First-principles data

[DFT (PBEsol)] ordered Hg0.5Zn0.5S0.5Se0.5 (#160): calculated electronic band gap = 0.0 eV
[DFT (PBE)] ordered InP0.5Sb0.5 (#156): lowest q = 0 optical phonon frequency ν_opt (minus sign if imaginary) = 39.35 cm-1
[DFT (PBE)] Cr6Co16Ge7 (#225): formation energy per atom = 0.0 eV per atom
[r2SCAN meta-GGA] SrFeOTe (#63): DOS within ~0.2 eV of EF = 0.328 states/eV per atom, spin polarization near EF = -7.47 %, highest spin moment of any atom = 3.092 μ_B